Calculated properties

Cr1 Sn3 Ti4 (P-31m) was studied in r²SCAN, where its magnetic moment per atom equals 0.10 Bohr magnetons per atom.

Bi2 O9 Si3 (P63/m) was studied in r²SCAN, where its magnetic moment per atom equals 0.00 Bohr magnetons per atom.

β-VO(PO4) (Pnma) was studied in r²SCAN+rVV10, where its magnetic moment per atom equals 0.00 Bohr magnetons per atom.

Within r²SCAN, Gd2 In1 Ni2 (Cmmm) is found to have a magnetic moment per atom of 0.00 Bohr magnetons per atom.

Within r²SCAN, Dy1 La1 Ru2 Si2 (P4/nmm) (remark: 4f moments left out) is found to have a magnetic moment per atom of 0.00 Bohr magnetons per atom.

Within r²SCAN+rVV10, antimony oxybromide (P4/nmm) is found to have a magnetic moment per atom of 0.00 Bohr magnetons per atom.

potassium zinc pyrophosphate (C2) was studied in r²SCAN, where its magnetic moment per atom equals 0.00 Bohr magnetons per atom.

Ge2 La1 Mg2 (P4/mmm) was studied in r²SCAN, where its magnetic moment per atom equals 0.00 Bohr magnetons per atom.

Within r²SCAN, RbSrPd4 (F-43m) is found to have a magnetic moment per atom of 0.00 Bohr magnetons per atom.

Within HSE06+D3, CdI2-type germanium diiodide is found to have a magnetic moment per atom of 0.00 Bohr magnetons per atom.

Al6 Sm1 Sr1 Th1 (P6mm) was studied in r²SCAN (remark: 4f moments left out), where its magnetic moment per atom equals 0.00 Bohr magnetons per atom.

Within PBE, Cd1 Hg1 In1 Zr1 (Pmmm) is found to have a magnetic moment per atom of 0.00 Bohr magnetons per atom.

Within r²SCAN, Ca5 F1 Sb3 (Pnma) is found to have a magnetic moment per atom of 0.00 Bohr magnetons per atom.

NaCl-type cerium arsenide was studied in r²SCAN (remark: the magnetic order is undecided), where its magnetic moment per atom equals 0.00 Bohr magnetons per atom.

Within r²SCAN+rVV10, Cd1 Ga1 S4 Tl1 (I-4) is found to have a magnetic moment per atom of 0.00 Bohr magnetons per atom.

C10 W10 Zn1 (P3m1) was studied in r²SCAN, where its magnetic moment per atom equals 0.00 Bohr magnetons per atom.